Computed values

We ran optB88-vdW//rev-vdW-DF2 on decomposition of adsorbed Zn(C2H5)2 to adsorbed Zn(C2H5) and adsorbed C2H5 on Ru(0001) with 5.9 preadsorbed Cl atoms per nm² (1.02 nm² surface supercell) (remark: the same calculation in rev-vdW-DF2 missed its lab check on clean surfaces' barriers; no saddle was found on the path; the clean surface's value is doubtful) and found that its energy of the proposed path's top less that on the clean surface, both relative to the gas is 0.11 eV.

When an O atom (bonded to 3 Al at 1.74 to 1.92 Å; 2.2 Å from the defect's centre; 5.0 Å into the amorphous Al2O3 from the interface at the Si face (0001) of 4H-SiC) at an O vacancy (charge +2; 5.3 Å into the amorphous Al2O3 from the interface at the C face (000-1) of 4H-SiC) in a stack of Al2O3/4H-SiC(0001) is calculated with r2SCAN ΔSCF on HSE06 geometries (remark: atoms' shifts narrowly missed their lab check; one small model of the interface; includes a wider rearrangement of the stack; not converged with the cell's size), the core-level O 1s binding-energy shift (relative to the same atom without the defect) is 0.86 eV.